| formula | symmetry | functional | volume [Å³ per atom] |
|---|---|---|---|
| C3 Ge12 Sn1 | Pm | GFN1-xTB (tight binding) | 20.1 |
| Nb7Si | I4/mmm | MS2 | 17.5 |